First-principles data

Formula  Symmetry  Case  Method  Remark  Result
Ba-Ni-Au compound BaNi$_4$Au$_8$  I4/mmm  neutral interstitial boron, 26-atom simulation cell  DFT-PBEsol  doubtful: it relaxed to a cell whose proportions differ from the given one's by over 8%  density of states within about 0.4 eV of the Fermi level 0.699 states/eV per atom
ordered Sr$_{0.5}$Ca$_{0.5}$O$_2$  C2/m  (010)-oriented surface, t$_{film}$ = 9.5 Å  SevenNet-0+D3(BJ) (machine-learned potential)  -  surface energy 0.73 J/m2
YWN$_3$ (yttrium tungsten nitride)  Cmcm  neutral nitrogen vacancy defect (4-fold site), supercell size: 30 atoms, reference: pure elements  DFT-PBEsol  -  formation energy 3.10 eV
In3GaAl3P7  Cm  neutral P vacancy (site 1 of 7), 42-atom cell  DFT (r2SCAN)  -  largest spin moment on one atom 0.101 μB
TaMoO$_4$ (tantalum molybdenum oxide)  I4$_1$md  -  DFT-PBEsol  -  bulk modulus 271 GPa
Au$_2$Rb$_2$SeTe  Amm2  (010)-oriented surface, t$_{film}$ = 10.5 Å  DFT (LDA)  doubtful: it includes the strain energy of another functional's geometry  surface energy 0.24 J/m2
SrCsSbBr$_6$  P312  (11$\bar{2}$0)-oriented surface, t$_{film}$ = 15.2 Å  HSE12  doubtful: the cells may differ in a second way, such as a distortion that only some of them made, so their differences needn't come from the stated change  calculated band gap 3.76 eV
HfZr2NbZn8  Cm  neutral Zr vacancy (next to 1 Hf, 12 Zn and 3 Zr), 36-atom cell  vdW-DF3-opt2  -  density of states within about 0.4 eV of the Fermi level 0.815 states/eV per atom